Computed values

[PBEsol] HfTiGe2O8 (space group Pm), +1.6% uniaxial strain along [010]: distance from O to its farthest first-shell neighbor = 2.402 Å
[PBE+D3(BJ)] MgZnO2 (space group #51), (100) plane strained biaxially by -2%: distance from O to its farthest first-shell neighbor = 2.200 Å, out-of-plane strain normal to (100) = 1.915 %
[PBEsol] SiO2 (space group #33), uniaxial [010] strain of +1.2%: distance from O to its farthest first-shell neighbor = 1.621 Å, average lateral strain = 0.049 %
[PBE+D3(BJ)] AsNbO4 (space group #31), uniaxial [001] strain of -1.2%: distance from O to its farthest first-shell neighbor = 2.052 Å, average lateral strain = 0.072 %
[PBE] Sc2PbZrO6 (space group #31), uniaxial [100] strain of +3%: distance from O to its farthest first-shell neighbor = 2.365 Å, average lateral strain = -0.783 %
[PBEsol] olivine LiCdPO4, uniaxial [100] strain of -1.5%: distance from O to its farthest first-shell neighbor = 1.568 Å, average lateral strain = 0.465 %
[PBE] HfNbIr2O8 (space group C2/m), -1% uniaxial strain along [001]: distance from O to its farthest first-shell neighbor = 2.108 Å, average lateral strain = 0.417 %
[PBEsol] SiGe3O8 (space group #71), (001) plane strained biaxially by +1.5%: distance from O to its farthest first-shell neighbor = 1.918 Å, out-of-plane strain normal to (001) = -0.450 %
[r2SCAN] Mg5Zn2O7 (space group #12), uniaxial [010] strain of +3%: distance from O to its farthest first-shell neighbor = 2.174 Å, average lateral strain = -0.776 %
[PBE] GeSiN2O (space group Cc), +1.5% biaxial strain in the (100) plane: distance from O to its farthest first-shell neighbor = 1.779 Å, out-of-plane strain normal to (100) = -0.629 %
[PBEsol] CuSnO2 (space group #74): distance from O to its farthest first-shell neighbor = 1.931 Å
[PBEsol] fergusonite LaNbO4, (001) plane strained biaxially by -1.5%: distance from O to its farthest first-shell neighbor = 1.941 Å, out-of-plane strain normal to (001) = 1.387 %
[PBE] Ta2O5 (space group Cmmm), +4.5% biaxial strain in the (001) plane: distance from O to its farthest first-shell neighbor = 2.350 Å, out-of-plane strain normal to (001) = -0.483 %
[PBE] baddeleyite (ZrO2), (001) plane strained biaxially by +1.5%: distance from O to its farthest first-shell neighbor = 2.323 Å, out-of-plane strain normal to (001) = -1.294 %
[PBEsol] NaLiTi2O4 (space group #12), (001) plane strained biaxially by +2%: distance from O to its farthest first-shell neighbor = 2.312 Å, out-of-plane strain normal to (001) = -0.896 %
[PBEsol] NbOTe (space group #31), under 10 GPa pressure: distance from O to its farthest first-shell neighbor = 2.027 Å, volume change = -7.066 %